First-principles data

Task: estimate the r2SCAN on r2SCAN+rVV10 geometries result for a C atom (in C9H24NO3Si, which has no bond to the surface; bonded to 2 H, C and Si) of reacted (3-aminopropyl)triethoxysilane (turned into C9H24NO3Si (with H from the slab, with no bond to the surface)) on H-covered Ru(0001) (θ = 1 ML, fcc sites) (coverage 0.63 × 10¹⁴ cm⁻²) (remark: other products may be lower; the hole is probably overscreened in this small cell).
Answer: Bader charge of C (with the core hole, counting its charge) -1.41 e and adsorbate's gain of Bader electrons with the core hole (which overstates the charge transfer) 0.21

Q: What does r²SCAN give for a Ga atom (neighbours O at 1.85, 1.86 and 1.90 Å; nearest metal Zn at 2.85 Å; 3.9 Å from the defect) with the most spin in its sphere at an O vacancy holding one H (charge 0; as H on metal; the missing O was bonded to 4 Zn; nearest metals Zn at 1.7 Å, Zn at 2.0 Å, Zn at 2.3 Å, Zn at 2.7 Å and Zn at 3.2 Å) in amorphous Ga-Zn oxide (Ga:Zn = 1:2) (remark: a learned potential made the glass; it may ionize in a larger cell; this form is never the stable one in HSE06)?
A: The net s spin on the atom (in its PAW sphere) is 0.139 electrons, the net p spin on the atom (in its PAW sphere) is 0.118 electrons and the net d spin on the atom (in its PAW sphere) is 0.001 electrons.

Q: What does PBEsol give for gold (Fm-3m) (sheared along [1-10] on (110), cell otherwise free to relax) (remark: not checked against measurements; so low a stress is rough, and there may be a later peak)?
A: The engineering shear strain at the peak stress is 14 %.

Q: What does LAK on r2SCAN geometries give for a Zn atom (with a share of the trapped electrons; neighbours O at 1.89, 2.00 and 2.20 Å; nearest metal Ga at 2.35 Å; 4.73 Å from the defect) at interstitial H (charge -1; as a hydroxyl; nearest metals Zn at 2.4 Å, Zn at 2.4 Å, Zn at 2.4 Å, Ga at 2.9 Å and Zn at 2.9 Å) in gallium zinc oxide (amorphous, 1 Ga per 5 Zn) (remark: such values missed their lab check; a learned potential made the glass; metals trap two of the electrons, and in HSE06 such forms are almost never as stable as charge +1)?
A: The quadrupole coupling C_Q of ⁶⁷Zn is -27.9 MHz and the field-gradient asymmetry η is 0.72.

Q: What does PBE0-D3(BJ)//ωB97X-D3(BJ) give for gaseous H2O2 (name: hydrogen peroxide) (remark: not checked against measurements)?
A: The adiabatic electron affinity (the anion is rearranged) is 1.16 eV and the anion vertical detachment energy (the anion is rearranged) is 2.93 eV.

Q: What does r2SCAN+rVV10 give for polar o-ZrO2 co-doped on the cation sublattice with In (12.5%) and Nb (12.5%) (unstressed, a single quasi-random Zr24In4Nb4O64 supercell, uniform P reversal in which polar and spacer layers trade places)?
A: The volume per cation site (at the transition state) is 34.01 Å³ and the calculated band gap (at the transition state) is 3.64 eV.

Task: estimate the optB88-vdW//rev-vdW-DF2 result for the reaction CH2CHCH2* → CH2CH* + CH2* on Ni-terminated δ-Ni2Si(100) (axes b < a < c) (remark: not checked against measurements).
Answer: reaction energy (each species adsorbed separately) 0.83 eV

Task: estimate the LAK on r2SCAN geometries result for a Zn atom (bonded to 4 O at 1.89 to 2.06 Å) in amorphous InGaZnO4 of low density (5.53 g/cm³) (defect-free, quenched sample 1) (remark: such values missed their lab check; a learned potential made the glass).
Answer: quadrupole coupling C_Q of ⁶⁷Zn -23.4 MHz

Task: estimate the HSE06 on r2SCAN geometries result for a Ga atom (neighbours O at 1.79, 1.84, 1.86 and 1.94 Å; nearest metal Ga at 2.83 Å; 4.41 Å from the defect) at an O vacancy (charge +1; the missing O was bonded to 2 In and 2 Ga; nearest metals Ga at 1.7 Å, In at 2.0 Å, In at 2.4 Å, Ga at 2.5 Å and Ga at 3.4 Å) in indium gallium oxide (amorphous, 1 In per 2 Ga) (remark: not checked against measurements; a learned potential made the glass; this method's Ga and In couplings were 30 to 70% too small in two measured radicals; the isotropic part lacks core polarization; this form is never the stable one in HSE06).
Answer: isotropic ⁶⁹Ga hyperfine coupling 52.6 MHz, principal ⁶⁹Ga hyperfine value (smallest in size) 50.3 MHz, principal ⁶⁹Ga hyperfine value (middle in size) 50.3 MHz and principal ⁶⁹Ga hyperfine value (largest in size) 57.2 MHz

Q: What does DD-PBE0 give for interstitial H in a non-crystalline In-Ga-Zn mixed oxide (In:Ga:Zn = 1:4:1 by moles of metal) (174-atom supercell, sample 2, E_F at the CBM, referenced to ½H2) (remark: a learned potential made the glass; the activation energy is too high, to judge by measurements)?
A: The lowest formation energy plus long-range migration barrier (charge +1) is 1.38 eV.

Task: estimate the r2SCAN-D4//ωB97X-D3(BJ) result for the gas-phase dissociation AlHBr2 → AlBr2 + H (remark: not checked against measurements).
Answer: bond dissociation energy at 0 K 3.31 eV

Q: What does ωB97X-D3(BJ) give for the gas-phase reaction MoH2Cp2 + Si(OH)(NH2)3 → MoH2(OSi(NH2)3)Cp + CpH (second reactant: a molecular model of a silanol on nitride; surface modeled: silicon nitride)?
A: The activation entropy at 298 K and 1 bar (from separated reactants, singlet path) is -197.8 J/(mol K) and the zero-point contribution to the activation enthalpy (from separated reactants, singlet path) is -6.3 kJ/mol.

Task: estimate the TASK result for O-deficient site (V_O) with added N close to the a-SiO2/a-InGaZnO4 interface (1.2 Å from interface 2 on the amorphous InGaZnO4 side) (remark: one site in one model; the glass itself may hold the carrier; the same calculation in HSE06 missed its lab check).
Answer: transition level above valence band of amorphous InGaZnO4 (0/-1) 0.33 eV

Task: estimate the ωB97M-V//ωB97X-D3(BJ) result for the product complex of the gas-phase ligand exchange Al(CH3)3 + AlI3 → Al(CH3)2I + Al(CH3)I2 (singlet) (remark: not checked against measurements).
Answer: enthalpy at 298 K relative to the separated reactants -140.9 kJ/mol

Q: What does B3LYP-D4/C-PCM with no outer waters give for aqueous [SiF3(OH)(H2O)] (trigonal bipyramidal, singlet)?
A: The shortest bond length from Si to F is 1.609 Å, the longest bond length from Si to F is 1.635 Å, the bond length from Si to hydroxide is 1.624 Å and the bond length from Si to water is 2.078 Å.

Q: What does LAK ΔSCF on r2SCAN geometries give for a Ga atom (neighbours O at 1.78, 1.87, 1.87 and 1.90 Å; nearest metal Ga at 2.81 Å) in amorphous In-Ga-Zn oxide (In:Ga:Zn = 1:1:2) (defect-free, quenched sample 1) (remark: not checked against measurements; a learned potential made the glass)?
A: The core-level Ga 2p binding-energy shift (relative to its element's mean in the defect-free film) is -0.03 eV.